Simulation summary

Compound & Space group & Functional & Result \\
\hline
Nb₂Pt₃S₈ & Pbam & DFT-r2SCAN & energy above hull 0.0 meV/atom; cohesive energy 4.99 eV/atom; density 6.36 g/cm³; formation energy with spin-orbit coupling -0.869 eV/atom \\
BaSrFe₂O₆ & P4/mmm & r²SCAN+U & log moment slope with log volume 0.26; hydrostatic bulk modulus 157 GPa \\